Computed values

ordered Cd$_{0.5}$Zn$_{0.5}$S$_{0.5}$Se$_{0.5}$ (P3m1), in the HgZnSSe lattice | PBEsol | C33: 107.1 GPa | C44: 18.66 GPa | ν$_{H}$: 0.333 | polycrystalline P-wave velocity: 4.201 km/s | speed of sound (shear waves, polycrystal): 2.101 km/s | elastic Debye temperature θ$_{D}$: 243.5 K
TiW$_{2}$Ta$_{2}$C$_{5}$ (I4/mmm) | r2SCAN | a: 3.115 Å | lattice parameter c: 21.94 Å | D$_{calc}$: 13.06 g/cm3 | average nearest-neighbor distance: 2.153 Å